Calculated properties

Crystal, Space group, Case, Method, Bulk modulus [GPa]
tetragonal Ti3La2Cs2O10, I4/mmm, -, r2SCAN, 66
Tl2Hg3Ge2Se8, C2, -, r²SCAN+rVV10, 24
tetragonal LiSi, I4_1/a, -, r2SCAN, 56
hexagonal Cd3Hg2Ti3B4, P-6m2, -, r2SCAN, 109
tetragonal V2BiNaO6, I4mm, -, r2SCAN, 66
YCCl, C2/m, -, r²SCAN+rVV10, 36
triclinic Na2SiSe3, P-1, -, r2SCAN, 13
hexagonal CuO, P6_222, -, PBE, 161
Heusler AlHfCu2, Fm-3m, -, r2SCAN, 149
tetragonal ThSiO4, I4_1/amd, -, r2SCAN, 177
hexagonal TiAs, P6_3/mmc, -, r2SCAN, 127
orthorhombic CuKO2, Cmcm, spin polarisation off, r2SCAN, 41
K2GeTeO6, R3, -, r2SCAN, 82
orthorhombic Pd2RhHf2Si2, Pbam, -, PBE, 177
Ni2AsSe, P-6m2, -, r2SCAN, 134
monoclinic Sn3Ga2Ti15, Cm, -, PBE, 116